DFT results

compound & space group & system & theory & remark & ⁶⁹Ga A-tensor eigenvalue of least magnitude [MHz] & ⁶⁹Ga A-tensor eigenvalue of intermediate magnitude [MHz] & largest-magnitude principal value of the ⁶⁹Ga hyperfine tensor [MHz] \\
\hline
wurtzite GaN & P63mc & antimony substitutional on nitrogen, charge +2, spin 1, about C1 symmetry, nucleus: Ga with 3 N at 1.91 to 1.92 Å and 1 Sb at 2.44 Å, 2.44 Å from the atom with the most spin & HSE06 & the ground state is unsure; the isotropic part lacks core polarization & -34.9 & -41.0 & -41.2 \\
InGaZnO4 & P2/m & vacancy of In, Ga and Zn ordered in rows, charge -1, spin 1, on the In site with 6 O at a mean 2.19 Å, about C2h symmetry, nucleus: Ga with 5 O at 1.86 to 2.21 Å, 3.97 Å from the atom with the most spin, mean of 4 alike & HSE06 & this charge is never the stable one; the isotropic part lacks core polarization & -1.53 & -1.89 & -2.11 \\
beta-Ga2O3 & - & carbon substitutional on oxygen adjacent to a fluorine substitutional on oxygen, charge 0, spin 1/2, on the O site with 3 Ga at a mean 1.91 Å and the O site with 3 Ga at a mean 1.87 Å, about C1 symmetry, nucleus: Ga with 3 O at 1.87 to 1.91 Å and 1 C at 1.89 Å, 1.89 Å from the atom with the most spin & HSE06 & this charge is never the stable one; the isotropic part lacks core polarization & -168 & -185 & -189 \\